1. substitutional C at the S site in a freestanding 2H-MoS₂ monolayer under a tensile biaxial strain of 2%: dielectric-dependent range-separated hybrid r2SCAN lowest-energy charge state for a mid-gap Fermi level 0.00 e, highest stable charge state 0.00 e, lowest thermodynamically stable charge state -1 e
2. Cl on Se's site in free-standing monolayer InSe: HSE06 lowest-energy charge state for a mid-gap Fermi level 1 e, highest stable charge state 1 e, lowest thermodynamically stable charge state -1 e
3. Mn_W with an adjacent Se vacancy in freestanding single-layer 2H-WSe₂: dielectric-dependent range-separated hybrid r2SCAN lowest-energy charge state for a mid-gap Fermi level 0.00 e, highest stable charge state 1 e, lowest thermodynamically stable charge state -1 e
4. free-standing single layer of 1T-ZrS₂ with one adsorbed hydrogen atom: rev-vdW-DF2 lowest-energy charge state for a mid-gap Fermi level 1 e
5. an adatom of O on free-standing monolayer antimonene (buckled honeycomb): dielectric-dependent range-separated hybrid r2SCAN lowest-energy charge state for a mid-gap Fermi level 0.00 e, only stable charge state 0.00 e
6. interstitial Cr inside the layer in free-standing monolayer 2H-MoSe2: HSE06 lowest-energy charge state for a mid-gap Fermi level 0.00 e, highest stable charge state 1 e, lowest thermodynamically stable charge state -1 e
7. Sn_ad on free-standing ML 2H-MoTe₂: r2SCAN+rVV10 lowest-energy charge state for a mid-gap Fermi level 0.00 e
8. S-doped Janus 2H-MoSSe monolayer, S on the Mo sublattice, free-standing: r2SCAN+rVV10 lowest-energy charge state for a mid-gap Fermi level 0.00 e
9. W monovacancy in 2% biaxially tensile-strained freestanding single-layer 2H-WS₂: HSE06 lowest-energy charge state for a mid-gap Fermi level 0.00 e, highest stable charge state 0.00 e, lowest thermodynamically stable charge state -1 e
10. free-standing 1T-HfS₂ monolayer with B at the S site: HSE06 (remark: a further charge may be stable) lowest-energy charge state for a mid-gap Fermi level 1 e, highest stable charge state 2 e, lowest thermodynamically stable charge state 0.00 e
11. P on Se's site in free-standing monolayer GaSe: dielectric-dependent range-separated hybrid r2SCAN lowest-energy charge state for a mid-gap Fermi level -1 e, highest stable charge state 1 e, lowest thermodynamically stable charge state -1 e
12. vacancy of P beside a vacancy of P across the layer in free-standing monolayer phosphorene: dielectric-dependent range-separated hybrid r2SCAN lowest-energy charge state for a mid-gap Fermi level 0.00 e, highest stable charge state 0.00 e, lowest thermodynamically stable charge state -1 e
13. free-standing single layer of 1T-SnS₂ with one adsorbed tin atom: rev-vdW-DF2 lowest-energy charge state for a mid-gap Fermi level 1 e
14. Re on W's site in free-standing monolayer WSSe (Janus 2H): rev-vdW-DF2 lowest-energy charge state for a mid-gap Fermi level 1 e
15. free-standing 1T-SnSe₂ monolayer with Si at the Sn site: r2SCAN+rVV10 (remark: a further charge may be stable) lowest-energy charge state for a mid-gap Fermi level 0.00 e
16. free-standing single layer of 1T-PtS₂ with one adsorbed oxygen atom: dielectric-dependent range-separated hybrid r2SCAN (remark: a charge is only barely stable) lowest-energy charge state for a mid-gap Fermi level 0.00 e, highest stable charge state 1 e, lowest thermodynamically stable charge state -1 e
17. free-standing 1T-PtSe₂ monolayer with Ti at the Se site: dielectric-dependent range-separated hybrid r2SCAN lowest-energy charge state for a mid-gap Fermi level 0.00 e, highest stable charge state 1 e, lowest thermodynamically stable charge state -1 e
18. an adatom of Au on free-standing monolayer 2H-WTe2: rev-vdW-DF2 (remark: a further charge may be stable) lowest-energy charge state for a mid-gap Fermi level 0.00 e